Computed values

GdOsRhSi2 [#119]; r2SCAN; number of 4d electrons per rhodium atom in filled states: 8.4; occupied Rh 4d band centre relative to EF: -3.32 eV; number of 3p electrons per silicon atom in filled states: 2.8; occupied Si 3p band centre relative to EF: -3.98 eV